crystal; space group; system; theory; remark; result
MgGa2S4; P-42m; -; r2SCAN; -; calculated min. direct gap 2.651 eV
CaLiScIn; F4̄3m; -; HSE06; -; lowest ω_opt(Γ) (< 0 if imaginary) 129.8 1/cm
Mg₅ZnO₆; R32; -1% biaxial strain in the (0001) plane; mBJ; -; calculated bandgap energy 4.91 eV
CuAuS₄Cl₂; C2; -; r²SCAN+D3(BJ); -; "hole eff. mass (directional harmonic avg.) 1.609 m0; max. Γ phonon freq. (computed cell) 659.5 1/cm; energy relative to the composition-weighted average of AuS₂Cl and CuS₂Cl in their C2221 forms 4.039 meV per atom"
Hf2RuN3; Immm; -; HISS; -; mean atomic volume 11.0 Å^3/atom
BaSnF6; Fm-3m; +1.6% biaxial strain in the (001) plane; r2SCAN; without LO-TO splitting; highest-frequency Γ mode without LO–TO splitting 587 1/cm
RbMoSO₆; P312; -; r²SCAN-L; -; max. atomic spin moment m_s 0.767 Bohr magnetons
D03 Mg3Y; Fm-3m; -; HSE06; -; "average DOS within approximately ±0.2 eV of the Fermi level 0.413 states/eV per atom; mean carrier speed at the Fermi energy 7.191 10⁵ m/s"
NiCuTe; P4/nmm; -; HISS; -; calculated bandgap energy 0.00 eV
MgScGaS₄; Imma; -; PBEsol; -; "transverse wave speed c_T in a polycrystalline solid 3.364 km/s; Debye characteristic temperature from elastic data 413.7 K"
YScP₂; R3̄m; -; r2SCAN; without LO-TO splitting; highest-frequency Γ mode without LO–TO splitting 326 1/cm
ordered Mg₀.₂₅Hg₀.₂₅Zn₀.₅S; R3m; -2.4% biaxial strain in the (0001) plane; PET-MAD-S 1.6+D3(BJ) (machine-learned potential); -; lowest ω_opt(Γ) (< 0 if imaginary) 25.33 1/cm